Computed values

A Zn atom (bonded to 4 O; 3.42 Å from the defect) at interstitial H (charge -1; as H on metal; nearest metals In at 1.8 Å, Zn at 2.3 Å, In at 2.8 Å, Zn at 3.0 Å and Zn at 3.1 Å) in amorphous mixed oxide of indium, gallium and zinc in the atomic proportions 4:2:3 was studied in r2SCAN meta-GGA (remark: such values missed their lab check; a learned potential made the glass; usually not the lowest form at this charge), where its ⁶⁷Zn quadrupolar coupling constant C_Q equals 27.9 MHz and its EFG asymmetry parameter η equals 0.27. Within ωB97M-V//ωB97X-D3(BJ), the gas-phase fragmentation of LaFCl₂⁺ to Cl⁺ and neutral LaFCl (remark: not checked against measurements) is found to have an energy of dissociation at 0 K of 8.42 eV. Within LAK on r²SCAN geometries, an O atom (bonded to 1 In, 1 Ga and 1 Zn at 1.81 to 2.13 Å) in low-density amorphous InGaZnO₄ (5.24 g/cm³) (defect-free quenched configuration #2) (remark: such values missed their lab check; a learned potential made the glass) is found to have a ¹⁷O quadrupole coupling constant (C_Q) of 5.60 MHz. Within ωB97X-D3(BJ), the vapor-phase conversion of RhCl(CO) into RhHClI(CO) via HI oxidative addition is found to have a transition-state entropy at 298 K and 1 bar (relative to the separated reactants, triplet path) of -109.3 J/(mol K) and a zero-point contribution to the transition-state enthalpy (relative to the separated reactants, triplet path) of -0.2 kJ/mol. A Zn atom (bonded to 2 Cl, and to 2 O of the surface) of intact adsorbed ZnCl2 on hydroxyl-covered (0001) face of alpha-Al₂O₃ bearing 15.3 bridged OH groups per square nanometre (surface coverage 0.73 nm⁻²) was studied in HSE06 ΔSCF on r²SCAN+rVV10 geometries (remark: its lab check passed, but had no case like this; its calibration, in a metal, may not carry over), where its EB(Zn 2p3/2) (adsorbate-free surface E_vac = 0, calibrated to one experimental line) equals 1026.29 eV. Within detailed balance with unit sticking on rev-vdW-DF2, AlBrI₂ on the γ-TiAl(110) surface terminated by Al (remark: this method missed its lab check on binding energies; some starts fell apart, so it may be short-lived) is found to have a log10(kd/s⁻¹) for desorption at 200 °C of -5.8, a log10(kd/s⁻¹) for desorption at 300 °C of -1.8 and a log10(kd/s⁻¹) for desorption at 400 °C of 1.0. the first transition state in the aqueous cleavage of the Si-H bond of Si(SiH3)(PH2)(OH)-H (a cluster model of silicon with phosphorus) by OH⁻ (3 further explicit waters, etchant at 1 mol/L, associative path; at this point: Si-O forms and H transfer) was studied in B3LYP-D4/C-PCM, where its Si(central)–H(leaving) bond length equals 1.507 Å, its magnitude of the imaginary wavenumber equals 131 cm^-1, its Si···O distance for the bond being formed equals 2.453 Å and its ∠(forming bond, bond to LG) equals 175 °. Within ωB97X-D3(BJ), gaseous SiH2(OMe2)⁻ (doublet, in loosely held pieces, anion of: (dimethyl ether)dihydridosilicon) is found to have a shortest silicon–hydrogen distance of 1.547 Å and a Si–O separation of 4.572 Å. Within r²SCAN+rVV10, a free-standing (111) film of 5 cation layers cut from polar orthorhombic (Pca21) ZrO2 (polar axis c, at -3% biaxial strain, with 1 × (OH⁻ added on the positive face and H⁺ added on the negative face) per 43 Å² cell) (remark: not checked against measurements) is found to have a surface formation energy (mean of both faces, relative to the equally strained crystal and free H2O at 0 K) of 0.98 J m-2, an energy relative to the bulk monoclinic (P21/c) phase without strain and free H2O at 0 K of 378.8 meV per cation and an energy of the equally strained parent crystal relative to the unstrained bulk monoclinic (P21/c) phase of 114.3 meV per cation. Within PBEsol ΔSCF on r²SCAN+rVV10 geometries, an O atom (in C2H7HfO3; bonded to C and Hf, and to Hf of the surface; one of 2 alike) of the adsorbed product of the step O-Hf(OMe)3* + H2O → O-Hf(OH)(OMe)2* + MeOH (earlier: Hf(OMe)4 monomer binds at O-H and loses OMe as MeOH) on hydroxylated monoclinic HfO2(-111), with 2.3 terminal OH and 2.3 bridging OH per nm² (coverage 0.76 per nm²) (remark: its lab check passed, but had no case like this; the product may have lower forms) is found to have an EB(O 1s) (adsorbate-free surface E_vac = 0, calibrated to one experimental line) of 537.02 eV and an O 1s binding energy shift relative to the substrate peak of 1.67 eV. adsorbed HF on Si-terminated CoSi₂(111) was studied in optB88-vdW//rev-vdW-DF2 (remark: the same calculation in rev-vdW-DF2 missed its lab check on binding energies), where its harmonic free energy of adsorption at 10 Pa and 200 °C equals 0.69 eV, its harmonic free energy of adsorption at 10 Pa and 300 °C equals 0.87 eV and its harmonic free energy of adsorption at 10 Pa and 400 °C equals 1.06 eV. Within HSE06 hybrid DFT, Cl on Te's site in trigonal Te in P3121 (remark: an unsure finite-size correction; a charge may not be stable; this method missed its lab check on levels) is found to have a no-phonon line energy for hole trapping by the defect in charge state 0 of 0.38 eV, a lattice relaxation energy for hole capture by the 0 charge state of 0.35 eV, an average phonon energy for hole capture in charge state 0 of 9 meV, a Huang–Rhys factor S (lower bound, hole capture, q = 0) of 37.5 and a ΔEb (classical, nonradiative hole capture, q = 0) of 0.00 eV. Within r²SCAN+rVV10, a tetragonal P4mm PbTiO₃(001) slab between two TiN(001) contacts held at the same potential (17 cation planes thick, ending in PbO, rock-salt TiN strained to fit the film, abrupt single-domain model) (remark: not checked against measurements; the electrode is strained by up to 8.1%; carriers spilled into the film in r2SCAN+rVV10, so barriers and fields reflect a pinned band edge, not the interface) is found to have a normal component of the zero-field polarisation for the structure at the film's mid-thickness of 92.1 μC/cm² and an electric displacement field at the center of the film of 92.2 μC/cm². HfCl4 adsorbed on a full inhibitor layer of trimethoxy(propyl)silane (bound by Si(nPr)(OMe)3 → SiC5H13O2* + CH2O* + ½ H2; 2.0 per nm²), less one molecule per cell, on clean tungsten (110) surface (1.48 nm² supercell) was studied in transition-state theory on rev-vdW-DF2//r²SCAN+rVV10 (remark: not checked against measurements; the reference layer relaxed to a lower form; with estimated vibrations), where its Arrhenius activation energy Ea,des for desorption of the intact molecule, T = 250 °C equals 2.27 eV, its log10[k_des,mol (s⁻¹)] at 150 °C equals -8.8, its log10[k_des,mol (s⁻¹)] at 250 °C equals -3.6 and its log10[k_des,mol (s⁻¹)] at 350 °C equals -0.1. Within transition-state theory on r²SCAN-D4//PBE0-D3(BJ) with Lindemann falloff, the gas-phase reaction CH3CH2I → C2H4 + HI (remark: the same calculation in ωB97M-V missed its lab check on main-group rates) is found to have a common logarithm of the gas-phase rate coefficient in s⁻¹ at 300 °C, N₂ pressure 100 Pa of -4.6. Within PBEsol ΔSCF on r²SCAN+rVV10 geometries, a Cl atom (bonded to Si of the surface) of reacted HCl (split into Cl (on Si) and H (on Si)) on NiSi(010) (clean surface, Pnma indexing, b = shortest axis) (surface coverage 0.89 nm⁻²) (remark: not checked against measurements; the thin slab distorts; the surface is metastable, as it has a lower form; other products may be lower) is found to have a ΔBE(Cl 2p3/2) vs. Cl bonded to H in HCl(g) (adsorbate-free surface work function Φ added) of -4.01 eV. Within transition-state theory on rev-vdW-DF2//r²SCAN+rVV10, the reaction Hf(NMe2)4 → C8H23HfN4* + H* (by C-H scission; Hf(NMe2)4 = tetrakis(dimethylamido)hafnium) at a full inhibitor layer of trimethylamine (bound by NMe3 → C3H8N* + ½ H2; 3.2 per nm²), less one molecule per cell, on clean ruthenium (0001) surface (10 Pa gas pressure, 1.57 nm² cell) (remark: not checked against measurements; with estimated vibrations) is found to have an Arrhenius activation energy for reaction from the adsorbed state (250 °C) of 0.58 eV, a log k (base 10, k in s⁻¹) for the surface reaction from the adsorbed state at 250 °C of 3.0, a log kb (base 10, backward reaction, s⁻¹) at 250 °C of 6.7 and a log10 of the reaction probability at 250 °C of -8.8. Within r²SCAN+rVV10, the etch step (*O)SiF3 + *Si-F → *O-*Si + SiF4(g) (SiF4 leaving, with a neighbour's F; once the site has reacted with 2 HF) on alpha-cristobalite SiO₂ (101) surface bearing 4.9 F per square nanometre (1.63 nm² surface cell) (remark: this method missed its lab check on desorption) is found to have a ΔE_rxn including desorption of the products of 3.01 eV and a product desorption energy of 0.33 eV. Within B2GP-PLYP-D3(BJ)//ωB97X-D3(BJ), the unimolecular decomposition of HfCl₃(OSiH₃)(g) to HfCl₂(OSiH₃)(g) and Cl(g) (remark: not checked against measurements) is found to have a bond dissociation energy at 0 K of 5.32 eV. Within ωB97X-D3(BJ), gaseous CF2Br⁺ (singlet, cation of: bromodifluoromethyl radical) is found to have a harmonic vibrational frequency of mode 1 of 6 (ascending order) of 363 cm^-1, a harmonic vibrational frequency of mode 2 of 6 (ascending order) of 430 cm^-1, a harmonic vibrational frequency of mode 3 of 6 (ascending order) of 648 cm^-1, a harmonic vibrational frequency of mode 4 of 6 (ascending order) of 767 cm^-1, a harmonic vibrational frequency of mode 5 of 6 (ascending order) of 1413 cm^-1 and a harmonic vibrational frequency of mode 6 of 6 (ascending order) of 1538 cm^-1. Tricarbonyl(trimethylenemethane)ruthenium adsorbed on a full inhibitor layer of acetic acid (bound by AcOH + NH2* → C2H3O2* + NH3; 4.3 per nm²), less one molecule per cell, on amorphous Si₃N₄ film surface with NH₂ and NH site densities of 4.3 and 4.3 nm⁻², respectively (10 Pa gas pressure, 1.16 nm² cell) was studied in transition-state theory on optB88-vdW//r²SCAN+rVV10 (remark: not checked against measurements; one patch of a glass that a learned potential made; the slab has a lower form; with estimated vibrations), where its log10(equilibrium coverage) of the molecularly adsorbed species at 250 °C, as a fraction of sites and with reactions neglected equals -6.4. the gas-phase reaction SiCl3(CH2CH2CH3) + Si(OH)(OSiH3)3 → SiCl2(OH)(CH2CH2CH3) + SiCl(OSiH3)3 (second reactant: a molecular model of a lone silanol; surface modeled: silica) was studied in transition-state theory with Eckart tunneling on r²SCAN-D4//ωB97X-D3(BJ) (remark: not checked against measurements; part of the path wasn't followed, so the barrier may be higher; a lower saddle may exist), where its log10(k∞/cm³ molecule⁻¹ s⁻¹) at 100 °C equals -30.1, its log10(k∞/cm³ molecule⁻¹ s⁻¹) at 200 °C equals -27.5, its log10(k∞/cm³ molecule⁻¹ s⁻¹) at 300 °C equals -25.8 and its log10(k∞/cm³ molecule⁻¹ s⁻¹) at 400 °C equals -24.6. the gas-phase reaction Co(MeCp)(cod) → Co(MeCp) + cod (cod: 1,5-cyclooctadiene) was studied in r²SCAN-D4//PBE0-D3(BJ) (remark: not checked against measurements), where its bond dissociation energy at 298 K (as an enthalpy) equals 336.2 kJ mol⁻¹. The reaction N-H* + RuCp2 → N-Ru(C5H5)* + CpH (RuCp2 = bis(cyclopentadienyl)ruthenium) on NH₂/NH₃-terminated AlN(0001), with NH₂ on 3/4 and NH₃ on 1/4 of the topmost Al atoms (10 Pa gas pressure, 1.00 nm² cell) was studied in transition-state theory on rev-vdW-DF2//r²SCAN+rVV10 (remark: this method missed its lab check on sticking probabilities; the polar slab has an unscreened field), where its log10 of the site-normalized net reaction rate in s⁻¹ at 150 °C, with competing channels neglected equals -35.3, its log10 of the site-normalized net reaction rate in s⁻¹ at 250 °C, with competing channels neglected equals -28.5, its log10 of the site-normalized net reaction rate in s⁻¹ at 350 °C, with competing channels neglected equals -23.8 and its log10 of the site-normalized net reaction rate in s⁻¹ at 450 °C, with competing channels neglected equals -20.4. Within ωB97M-V/SMD//B3LYP-D4, the first transition state in the aqueous cleavage of the Si-N bond of Si(NHSiH3)2(OH)-NHSiH3 (a cluster model of silicon nitride) by HF2⁻ with NH4⁺ (3 further explicit waters, etchant at 1 mol/L, its parts already together, associative path; at this point: Si-F forms) is found to have a Si-N Wiberg bond order (bond to the leaving group) of 0.55, an IAO charge on the central Si atom of 1.78 e, a charge of the departing N atom in the intrinsic atomic orbital basis of -0.97 e and a Wiberg bond index (WBI) for the incipient Si–F bond of 0.20. Within rev-vdW-DF2, SiH₂I adsorbed at the (011) face of IrSi with Si termination (axis convention b < a < c) (remark: this method missed its lab check; some starts fell apart, so it may be short-lived) is found to have a reaction energy to form it from the gases SiH₄, HI and H₂ of -2.59 eV. The Hᵢ-O_C associate in 4H-carborundum in P6₃mc (4H polytype, charge 0, spin 1/2, on the quasi-cubic site of C, about C1 symmetry, nucleus: Si with 1 H at 1.55 Å and 3 C at 1.86 to 1.90 Å, 3.29 Å from the atom with the most spin) was studied in r²SCAN on HSE06 geometries (remark: this charge is never the stable one; the isotropic part lacks core polarization), where its isotropic ²⁹Si hyperfine parameter A_iso equals -259 MHz and its anisotropic HF interaction constant b for ²⁹Si (defined by A∥ = a + 2b) equals -23.5 MHz. Within r²SCAN+rVV10, an O atom (bonded to H and C, and to Mo of the surface) of intact adsorbed acetic acid on bare Mo(110) (coverage 0.89 per nm²) is found to have an interatomic distance between bonded O and H atoms of 0.97 Å, an interatomic distance between bonded O and C atoms of 1.43 Å, a distance from adsorbate O to the bonded surface Mo atom of 2.25 Å and a height above the topmost non-hydrogen atom of the adsorbate-free surface of 2.2 Å. Within ωB97M-V//r²SCAN+rVV10, the reaction Ga* + F* + C2H6(g) → Ga(C2H5)* + HF(g) at a top Ga atom (originally bonded to 5 F) on 5-fold site on the GaF₃(011̄2) surface (2.01 nm² surface cell) (remark: not checked against measurements; a state may be metastable) is found to have a reaction energy of ligand uptake of 1.37 eV. Within ωB97X-D3(BJ), gaseous ZrI2⁺ (doublet, cation of: zirconium diiodide) is found to have a Zr(center)–I(ligand) distance of 2.569 Å and an I-Zr-I bond angle of 110 °. An O atom (bonded to 2 Ga and 1 Zn; 2.34 Å from the defect) at an O vacancy holding one H (charge -1; as H on metal; the missing O was bonded to 3 Ga; nearest metals Ga at 1.9 Å, Ga at 1.9 Å, Ga at 2.3 Å, Zn at 3.2 Å and Ga at 3.3 Å) in amorphous Ga-Zn oxide (Ga:Zn = 2:1) was studied in r2SCAN meta-GGA (remark: not checked against measurements; a learned potential made the glass; metals trap two of the electrons, and in HSE06 such forms are almost never as stable as charge +1; without the cell's charged background, about 0.2 eV higher per unit of positive charge; with the core hole its sign may differ), where its initial-state contribution to the O 1s binding energy shift from the average over O atoms in the defect-free film equals 0.14 eV and its O 1s binding energy shift in the initial-state approximation, relative to the same atom without the defect equals 0.46 eV. the reaction 4 RhAl(s) + RhH(PF3)4(g) → 4 AlF3(s) + 2 Rh2P(s) + RhP2(s) + 1/2 H2(g) was studied in rev-vdW-DF2 (remark: this method missed its lab check, putting depositions too far uphill), where its electronic energy of reaction equals -17.43 eV, its reaction free energy ΔG(T = 200 °C, pi = 1 bar for each gas) equals -15.93 eV, its reaction free energy ΔG(T = 300 °C, pi = 1 bar for each gas) equals -15.61 eV and its reaction free energy ΔG(T = 400 °C, pi = 1 bar for each gas) equals -15.31 eV.